formula; space group; method; remark; shear sound speed (polycrystalline) [km/s]; elastic Debye temperature θ_D [K]
Ag5 Cu1 Ga1 Sn1; Amm2, No. 38; PET-OMat-S (machine-learned potential); -; 1.234; 159.8
In4 S1 Te5; Cm, No. 8; GGA-PBEsol; -; 1.487; 152.1
Ca6CoNiTi2O12; R32; CHGNet 0.3.0 (machine-learned potential); -; 3.449; 497.4
Ge4 O16 Si2 Sn1 Ti1; Pmm2, No. 25; rigid-ion Morse (force field); -; 4.954; 774.1
Cd2 Mg1 O6 Zn3; R3, No. 146; SevenNet-0 (machine-learned potential); -; 2.396; 335.2
Na3LiAgCl3Br2; Imm2; GGA-PBEsol; -; 1.989; 236.3
Mg1 Sc4 Se8 Zn1; F-43m, No. 216; PET-OMat-S (machine-learned potential); -; 2.272; 260.0
Sc4Au4Sn3Ge; P-43m; PET-OMat-S (machine-learned potential); -; 2.167; 255.5
B1 In2 N3; Cmc2_1, No. 36; PET-MAD-S 1.6 (machine-learned potential); -; 3.764; 557.0
Al1 Ga1 I6 O18; P3, No. 143; GGA-PBEsol; -; 2.039; 280.4
C1 Ge1 Si9 Sn1; Cm, No. 8; PET-OMAD-S (machine-learned potential); -; 3.847; 474.9
Pd4 Pt1 Sr1; Cmmm, No. 65; MACE-MPA-0 (machine-learned potential); -; 2.125; 264.0
Sn4Se5S3; Cm; SevenNet-l3i5 (machine-learned potential); -; 1.746; 193.2
Cd4ZnHgSSe5; P1; Stillinger-Weber (force field); -; 2.251; 250.5
Ta2CSe; Imm2; GGA-PBEsol; -; 3.358; 457.7
Al1 As1 Ga1 In2 P3; Cm, No. 8; PET-OMAD-S (machine-learned potential); -; 2.753; 320.0
Mg4Sn2SiGeN8; P1; PET-OMat-S (machine-learned potential); -; 4.109; 580.7
Fe4 S1 Te7; R3, No. 146; PET-OMat-S (machine-learned potential); -; 2.926; 356.6
C1 Ge2 Si6 Sn3; Cm, No. 8; SevenNet-0 (machine-learned potential); doubtful: it relaxed to a cell whose proportions differ from the given one's by over 8%; 2.167; 258.4
As1 Ge2 Mg2 P3; C2, No. 5; SevenNet-0 (machine-learned potential); -; 2.440; 286.2
Al2 In7 Ni6; R3, No. 146; PET-OMat-S (machine-learned potential); -; 2.518; 323.6
Li4Br3Cl; Pm-3m; LDA; -; 2.553; 321.1
Rh2SbSe8; P-1; GGA-PBE; -; 2.103; 246.2
MgCdGe2As4; I-4; GGA-PBE; -; 2.350; 263.7